Computed values

According to transition-state theory on r2SCAN+rVV10, the reaction O-H* + MoCl5 → O-MoCl4* + HCl at a full inhibitor layer of benzotriazole (bound by benzotriazole + OH* → C6H4N3* + H2O; 2.1 per nm²), less one molecule per cell, on amorphous SiO2 with 4.1 OH per nm² (1.45 nm² cell, gas at 10 Pa) (remark: not checked against measurements; one patch of a glass that a learned potential made; the reference layer relaxed to a lower form; the slab has a lower form; with estimated vibrations) has a log10 of the site-normalised net rate (s⁻¹) at 250 °C, parallel reactions not considered of 0.9, a log10 of the site-normalised net rate (s⁻¹) at 400 °C, parallel reactions not considered of 0.5 and a log10 of the site-normalised net rate (s⁻¹) at 550 °C, parallel reactions not considered of 0.3.